H at an interstitial site in low-density amorphous InGaZnO4, ρ = 4.75 g cm⁻³, average over sites; HSE06 (relaxed in HSE06) (remark: a learned potential made the glass; not checked against measurements); lowest single-hop barrier (charge +1, the proton moves to another O): 0.77 eV